Simulation summary

| Compound | System | Functional | Bader charge of reacting Si (TS) [e] |
|---|---|---|---|
| α-cristobalite SiO₂(101) surface with a single-silanol density of 4.9 nm⁻² | reaction O-SiH3* + H2O + H2O → O-SiH2(OH)* + H2 + H2O (co-reactant's ligand exchange; following O-H* + SiH3(NiPr2) → O-SiH3* + HNiPr2; the grafted Si is bonded to one O of the surface), 1.63 nm² supercell | r2SCAN+rVV10 | 3.07 |